Computed values

We ran r2SCAN on HSE06 geometries on a beryllium atom occupying a silicon lattice site paired with a fluorine interstitial in 4H-CSi (P6$_{3}$mc) (4H, charge state 0, S = 1/2, hexagonal Si site, approximately Cs symmetry) and found that its net spin on all the Be atoms is 0.03 electrons, its net spin on all the C atoms is 0.91 electrons, its net spin on all the F atoms is 0.03 electrons and its net spin on all the Si atoms is 0.03 electrons.